Na2MnO3 in Fddd | r2SCAN+U | volume per atom: 10.2 Å3/atom